First-principles data

- Al1 Lu2 O6 Sc1 (C2/m): PBEsol electron effective mass 0.55 m_0
- BaCaSe2O6 (R-3): PBEsol electron effective mass 2.43 m_0
- Br2 Cl1 Na3 (Cmcm): PBEsol electron effective mass 0.33 m_0
- ordered Mg0.75Hg0.25Se (P-43m): LDA (VWN) electron effective mass 0.12 m_0
- LiZn2InSe4 (I-42m): PBEsol electron effective mass 0.14 m_0
- ScTaO4 (P21/c): r2SCAN electron effective mass 0.69 m_0
- Pb1 Se2 Te2 Zn3 (Amm2): AK13 electron effective mass 0.42 m_0
- Hf1 O7 Si2 Sn1 (C2): r2SCAN+D3(BJ)-ATM electron effective mass 1.12 m_0
- Ag1 Li1 O2 (C2/c): AM05 (remark: doubtful) electron effective mass 1.12 m_0
- CsRbCdZnF6 (F-43m): GAM electron effective mass 0.44 m_0
- Al1 Sn1 Te3 (P-31m): r2SCAN+rVV10+SOC (remark: doubtful) electron effective mass 0.11 m_0
- Mg1 Rb2 Si1 Te4 (I-42m): PBEsol electron effective mass 0.39 m_0
- Na2Ga2OSe3 (C2): PBEsol electron effective mass 0.22 m_0
- LuAuTe2 (R-3m): OFR2 electron effective mass 0.23 m_0
- Bi4 Sb2 Se3 (P-3m1): r2SCAN+D3(BJ) electron effective mass 0.09 m_0
- B2 Cd1 Ge1 O6 (R-3): LDA+U electron effective mass 0.50 m_0
- ordered MoSe1.25Te0.75 (P3m1): optB86b-vdW electron effective mass 0.74 m_0
- InGaAlP3 (Imm2): r2SCAN (remark: doubtful) electron effective mass 0.37 m_0
- half-Heusler HfPtGe (F-43m): HSE06 electron effective mass 0.85 m_0
- Sn4O2F2IBr (Cmm2): PBEsol electron effective mass 0.29 m_0
- CdHgZn3Se5 (R3m): r2SCAN electron effective mass 0.08 m_0
- InSn3C3N (Pm): LDA electron effective mass 0.14 m_0
- Ba3 N1 P1 (P6_3/mmc): optPBE-vdW electron effective mass 0.36 m_0
- Al1 Na1 O4 Si1 (I-4): PBEsol electron effective mass 0.48 m_0
- As2 Pb1 Te4 (R-3m): r2SCAN electron effective mass 0.12 m_0
- Cs2 Mg1 Te4 Ti1 (I-42m): HSE06 electron effective mass 1.10 m_0
- ZnSiN2 (R3m): LDA electron effective mass 0.25 m_0
- beta-BaHfP2O8: rMGGAC electron effective mass 0.80 m_0
- Au2ZrCl6 (P-3m1): SCAN electron effective mass 0.40 m_0
- Al3B2As5 (Imm2): HSEsol (remark: doubtful) electron effective mass 0.32 m_0
- Bi1 La1 O4 (C2/c): r2SCAN+D4 electron effective mass 0.43 m_0
- Al3 As1 Sb2 (P3m1): TPSS electron effective mass 0.11 m_0